Computed values

Calculations on SrRh2Al3 in Cmcm with DFT (r2SCAN) yield a DOS(EF) of 0.36 per eV per atom.

With DFT (r2SCAN), we obtain for Zr2RhGa2 in P4/mbm a Zr 4d partial density of states at the Fermi level per eV per Zr atom of 0.75, a Rh 4d partial density of states at the Fermi level per eV per Rh atom of 0.45, a Ga 4s partial density of states at the Fermi level per eV per Ga atom of 0.018 and a Ga 4p partial density of states at the Fermi level per eV per Ga atom of 0.17.

Calculations on CsTlO in C2/m with r2SCAN+rVV10 yield a zz component of the Cs electric-field-gradient tensor in its principal axis system of 5.58 ×10²¹ V/m², a (Vxx − Vyy)/Vzz at the Cs site of 0.74, a magnitude of e²qQ/h at the Cs site of 0.463 MHz, a highest zero-field quadrupole resonance frequency of the Cs nuclei of 0.093 MHz, a zz component of the Tl electric-field-gradient tensor in its principal axis system of -32.8 ×10²¹ V/m² and a (Vxx − Vyy)/Vzz at the Tl site of 0.32.

Calculations on MgBeTe2 in I-42d with r2SCAN+rVV10 yield a minimum Be–Te interatomic distance of 2.46 Å and a minimum Mg–Te interatomic distance of 2.78 Å.